Simulation summary

Crystal; Space group; Theory; Result
K2Pt2Zn3C6; P-3m1; a learned potential, on slabs that it relaxed and DFT didn't; "mean surface energy of the equilibrium shape, from slabs that a learned potential relaxed and DFT didn't 0.62 J/m²; share of the equilibrium shape on its main form of face, from slabs that a learned potential relaxed and DFT didn't 71 %; flatness of the equilibrium shape, from slabs that a learned potential relaxed and DFT didn't 4.79; elongation of the equilibrium shape, from slabs that a learned potential relaxed and DFT didn't 1; sphericity of the equilibrium shape, from slabs that a learned potential relaxed and DFT didn't 0.64"
Hf13C8P3S3(0001) slab; P3m1; r2SCAN meta-GGA; surface energy 0.0 J/m2
PbTa7O19; P-6c2; r2SCAN meta-GGA; "density 8.74 g/cm³; energy above competing phases 24 meV/atom; cohesive energy 7.07 eV/atom; states at Fermi level 0.13 per eV per atom"
ScTi5N3; C2/m; r2SCAN meta-GGA; volume 13 Å³/atom